Simulation summary

We ran HSE06 (relaxed in HSE06) on hydrogen interstitial in low-density a-InGaZnO₄ with a density of 5.53 g cm⁻³ (sample #3 (168 atoms), Fermi level at the CBM, relative to ½H₂) (remark: a learned potential made the glass; the activation energy is too high, to judge by measurements; the highest saddle's energy is only estimated) and found that its E_f + E_m (lowest formation energy, long-range migration barrier), q = +1 is 0.45 eV.
We ran r²SCAN+rVV10 on P42/nmc tetragonal ZrO₂, Sr on 3.12% of cation sites, compensating O vacancies on 1.56% of O sites (in-plane cell vectors of the polar phase's (001) plane scaled by -2% biaxial strain, own orientation of lowest energy, one special quasi-random Zr₃₁SrO₆₃ cell) and found that its effective coordination number of strontium is 6.8, its mean interatomic distance from Sr to its bonded neighbors is 2.432 Å, its effective coordination number of zirconium is 6.5, its mean interatomic distance from Zr to its bonded neighbors is 2.144 Å, its effective coordination number of oxygen is 3.3 and its mean interatomic distance from O to its bonded neighbors is 2.147 Å.
We ran r²SCAN ΔSCF on r²SCAN+rVV10 geometries on a C atom (bonded to 3 H and Si; one of 3 alike) of intact adsorbed SiMe3(NMe2) on bare Cu(111) (coverage 1.14 per nm²) (remark: not checked against measurements) and found that its C 1s core-electron binding-energy shift excluding final-state screening, relative to C coordinated by 3 H and Si in gas-phase SiMe₃(NMe₂), once the work function of the surface without adsorbates is added is 1.35 eV.
We ran LDA + Landauer transport on Mn at the (112̄1)[11̄00] symmetric tilt boundary in hexagonal close-packed Ru (substitutional (Ru replaced), solute loading 1.19 atoms per nm²) (remark: the same calculation in r2SCAN missed its lab check on pure metals' clean boundaries; the functionals differ widely on the added resistance; what a magnetic solute adds depends strongly on the functional; may not be converged) and found that its AR_↑ is 0.832 fΩ m² and its specific resistance, ↓ spin channel only is 0.853 fΩ m².
We ran RPBE//rev-vdW-DF2 on CH3C(CH)O adsorbed on N/Ti-terminated TiN(100) (remark: the same calculation in rev-vdW-DF2 missed its lab check) and found that its formation energy relative to CH₄(g), H₂O(g) and H₂(g) is 3.53 eV.
We ran r²SCAN-D4//ωB97X-D3(BJ) on the gas-phase ion-pair formation e⁻ + GaMe2I → GaMe2⁺ + I⁻ + e⁻ (remark: not checked against measurements) and found that its thermochemical onset at 0 K is 6.42 eV.
We ran DD-r²SCAN on a Si-on-Hf substitution complexed with a N-on-O substitution (Si_Hf–N_O) in polar orthorhombic HfO₂ [Pca2₁] (lowest-energy configuration for each charge state) (remark: not checked against measurements) and found that its Ω_rel for q = +1 with E_F at the valence-band maximum is 1.8 Å^3, its relaxation volume of the defect with charge +1, electron chemical potential at the CBM is 3.6 Å^3, its dE_f/dε_∥ ((001) biaxial strain, tension positive, charge state +1, E_F = E_VBM) is 27 meV/% and its strain coefficient of the formation energy for uniaxial stress along [100], tension positive, charge state q = +1, E_F = VBM is -16 meV/%.
We ran harmonic transition-state theory on r²SCAN+rVV10//rev-vdW-DF2 on the reaction Nb(Cp)* + H* → Nb* + CpH* on Si-terminated NbSi2(10-12) (remark: the same calculation in rev-vdW-DF2 missed its lab check on barriers; the saddle has no imaginary mode on a rigid slab; the saddle is only one stage's, and another may be higher; the barrier may be too low, as DFT didn't follow the whole path; DFT didn't follow the whole path) and found that its log₁₀(k_1/s⁻¹), forward step, per site with θ = 1 for each adsorbed reactant, T = 200 °C is -31.8, its log₁₀(k_1/s⁻¹), forward step, per site with θ = 1 for each adsorbed reactant, T = 300 °C is -24.1 and its log₁₀(k_1/s⁻¹), forward step, per site with θ = 1 for each adsorbed reactant, T = 400 °C is -18.8.
We ran transition-state theory on ωB97M-V//r²SCAN+rVV10 on (3-aminopropyl)triethoxysilane adsorbed on amorphous SiO2 with 4.1 OH per nm² (1.45 nm² cell) (remark: not checked against measurements; one patch of a glass that a learned potential made; the slab has a lower form) and found that its Arrhenius activation energy of molecular desorption at 250 °C is 1.67 eV, its log10 of the rate coefficient for molecular desorption in s⁻¹ at 150 °C is 1.7, its log10 of the rate coefficient for molecular desorption in s⁻¹ at 250 °C is 5.6, its log10 of the rate coefficient for molecular desorption in s⁻¹ at 350 °C is 8.1 and its log10 of the rate coefficient for molecular desorption in s⁻¹ at 450 °C is 10.0.
When a pair of neutral Te and Tl atoms in vacuum (pair energy minus the sum of the isolated-atom energies, lowest state found) is calculated with scalar-relativistic ωB97M-V (remark: not checked against measurements), the V(r = 0.9 Å) is 575.8 eV, the V(r = 1 Å) is 365.3 eV and the V(r = 1.1 Å) is 233.0 eV.
When an O atom (bonded to 3 In and 1 Ga at 1.94 to 2.43 Å) in amorphous In-Ga-Zn oxide (In:Ga:Zn = 2:2:1) (defect-free, quenched sample 1) is calculated with LAK on r²SCAN geometries (remark: such values missed their lab check; a learned potential made the glass), the ¹⁷O C_Q is 3.03 MHz.
We ran r²SCAN+rVV10 on initially adsorbate-free monoclinic ZrO₂(1̄11) after uptake of 1.5 HCl per nm² (surface unit cell of 1.33 nm²) (remark: from a provisional projection) and found that its mean ICOHP in the starting surface of the zirconium–oxygen back bonds that remain intact, surface Zr subsequently bonded to 1 added Cl is -4.45 eV and its post-modification mean ICOHP of surviving back bonds to O at surface Zr bonded to 1 added Cl is -3.95 eV.
When the initial uptake of (ethylcyclopentadienyl)(pyrrolyl)ruthenium after the inhibitor (dimethylamino)trimethylsilane (100 Pa; a full layer wherever it stays) on bare Cu(111) versus methylated amorphous SiO2 (a model of SiOCH), with 2.8 Si-CH3 and 1.4 OH per nm² (precursor at 10 Pa) is calculated with transition-state theory on rev-vdW-DF2//r²SCAN+rVV10 (no better than guessing on published processes) (remark: this method missed its lab check on sticking probabilities; first steps on ideal surfaces, not a film's selectivity; one patch of a glass that a learned potential made; the limits are for a further step that takes 1 s or no time; the slab may have a lower form; this approach missed its lab check on selectivity; uptake on Cu(111) may be too high; uptake on SiOCH is rough), the lower bound on the base-10 logarithm of the uptake rate on Cu(111) relative to SiOCH at 150 °C is 9.7, the lower bound on the base-10 logarithm of the uptake rate on Cu(111) relative to SiOCH at 250 °C is 7.1, the lower bound on the base-10 logarithm of the uptake rate on Cu(111) relative to SiOCH at 350 °C is 5.4, the upper bound of log_10(r_Cu(111)/r_SiOCH), r = uptake rate, at 150 °C is 18.8, the upper bound of log_10(r_Cu(111)/r_SiOCH), r = uptake rate, at 250 °C is 9.6 and the upper bound of log_10(r_Cu(111)/r_SiOCH), r = uptake rate, at 350 °C is 7.4.
We ran LAK on r²SCAN geometries on an In atom (neighbours O at 2.10, 2.14, 2.16, 2.31, 2.37 and 2.38 Å; nearest metal In at 3.34 Å; 4.77 Å from the defect) at an O vacancy (charge +1; the missing O was bonded to 3 In and 1 Ga; nearest metals Ga at 1.7 Å, In at 2.2 Å, In at 2.5 Å, In at 2.9 Å and In at 3.4 Å) in a-InGaZnO (In:Ga:Zn = 3:1:1) (remark: a learned potential made the glass; this form is never the stable one in HSE06) and found that its site-projected s spin magnetisation (PAW sphere) is 0.002 electrons, its p-projected spin density integrated over the atomic PAW sphere is 0.001 electrons and its d contribution to the atomic spin moment inside the PAW sphere is 0.001 electrons.
We ran transition-state theory on optB88-vdW//r²SCAN+rVV10 on the reaction MoCl5 → MoCl5* (in which the surface's Si-Si bond parts) on Si(100)-(2×1) with two H per dimer, one on each dimer atom (1.18 nm² surface unit cell, gas-phase pressure of 10 Pa) (remark: r2SCAN+rVV10 missed its lab check on sticking probabilities; a spin crossing wasn't calculated; a structure isn't fully relaxed; other bonds change too; the product can fall back, so it assumes a further step that takes 1 s; with estimated vibrations) and found that its log10 of the net turnover frequency in s⁻¹ at 150 °C, neglecting competing reactions is -10.7, its log10 of the net turnover frequency in s⁻¹ at 250 °C, neglecting competing reactions is -11.2, its log10 of the net turnover frequency in s⁻¹ at 350 °C, neglecting competing reactions is -11.5 and its log10 of the net turnover frequency in s⁻¹ at 450 °C, neglecting competing reactions is -11.8.
We ran harmonic transition-state theory on r²SCAN+rVV10//rev-vdW-DF2 on Al(CH₃)₂Cl(ads) → Al(CH₃)₂(ads) + Cl(ads) on Al₃Sc(111) with mixed Al/Sc termination (remark: the same calculation in rev-vdW-DF2 missed its lab check on barriers; no saddle, as the path falls straight to the products) and found that its log10(k_f/s⁻¹) at 200 °C is 11.1, its log10(k_f/s⁻¹) at 300 °C is 11.3, its log10(k_f/s⁻¹) at 400 °C is 11.4, its base-10 logarithm of the per-site reverse rate constant in s⁻¹ at 300 °C and unit coverages is 9.6 and its log10 of the reaction probability per gas-surface collision at 300 °C is 0.0.